Formula, Symmetry, Functional, Result
rubidium lithium strontium phosphide (Rb2Li2SrP2), "R-3m, No. 166", PBEsol, average volume per atom 32.2 Å³/atom
zinc hexafluorotitanate (ZnTiF6), "Fm-3m, No. 225", r2SCAN, "calculated density 3.235 g/cc; average nearest-neighbor distance 1.886 angstrom; lattice constant a 7.756 angstrom; ⟨dNN⟩ (Zn site, 6-fold coordination) 2.009 angstrom"
Ga2CO, "R-3m, No. 166", r2SCAN50, calculated lowest direct bandgap 2.945 eV
Cu2ZnAl2Se5, Cm, MACE-MPA-0 (machine-learned potential), K0 62 GPa